crystal; symmetry; theory; magnetization M [μ_B/atom]
CuCo7Fe8; Pm-3m; r2SCAN; 2.3